{"compound": "rhombohedral Fe₅Al₂(101̄1) surface", "space_group": "R3̄m", "system": "d_slab = 10.2 Å", "method": "PET-OMat-S (machine-learned potential)", "γ_surf [J/m²]": 2.54}
{"compound": "tetragonal Ti₂Ag(100) surface", "space_group": "I4/mmm", "system": "d_slab = 7.3 Å", "method": "r2SCAN+D3(BJ)", "average DOS within approximately ±0.2 eV of the Fermi level [states/eV per atom]": 1.182}
{"compound": "tetragonal Mg₂Au₂Ag", "space_group": "P4/mbm", "method": "r2SCAN meta-GGA", "cell parameter a [Å]": 7.517, "c-axis lattice parameter [Å]": 3.259, "ρ_calc [g/cm3]": 9.927, "mean NN distance [Å]": 2.737, "shortest interatomic distance d_min [Å]": 2.691}
{"compound": "SrPd4Si4", "system": "(100) film, about 8 Å thick (on the ordered crystal's own axes)", "method": "HSE12s+SOC", "calculated energy gap [eV]": 0.00}
{"compound": "tetragonal TiCu₈(110) surface", "space_group": "I4/mmm", "system": "d_slab = 10.9 Å", "method": "OFR2", "remark": "doubtful: it includes the strain energy of another functional's geometry", "γ_surf [J/m²]": 1.56}
{"compound": "orthorhombic ScHf₂NiCu₂Al₃", "space_group": "Amm2", "method": "SOGGA", "average DOS within approximately ±0.2 eV of the Fermi level [states/eV per atom]": 0.642}
{"compound": "orthorhombic Hf₃Mo₂Pd", "space_group": "Cmmm", "method": "r2SCAN meta-GGA", "average volume per atom [Å3/atom]": 18.0}
{"compound": "trigonal RhNi₂Te₆(112̄0) surface", "space_group": "P3̄1m", "system": "d_slab = 10.1 Å", "method": "r2SCAN meta-GGA", "mean NN distance [Å]": 2.529, "slab thickness between the outermost nuclei [Å]": 8.623, "shortest interatomic distance d_min [Å]": 2.483}
{"compound": "monoclinic Au₄Cu", "space_group": "C2/m", "system": "neutral Au_Cu center, cell size N_atoms = 30", "method": "HSE06 hybrid DFT", "average DOS within approximately ±0.4 eV of the Fermi level [states/eV per atom]": 0.231}
{"compound": "La2PdZn", "space_group": "P21/m", "system": "(100) surface, 11.1 Å film", "method": "HSE06 hybrid DFT", "average DOS within approximately ±0.2 eV of the Fermi level [states/eV per atom]": 0.900}
{"compound": "Mo7Ag", "space_group": "C2/m", "system": "neutral Mo vacancy (site 2 of 4), 32-atom cell", "method": "DFT (PBEsol)", "average DOS within approximately ±0.4 eV of the Fermi level [states/eV per atom]": 0.763}
{"compound": "PdSeO3", "system": "H substituting for O (3-fold site) in a sheet, 1 in 18", "method": "HSE03", "remark": "doubtful", "ionization energy [eV]": 5.64}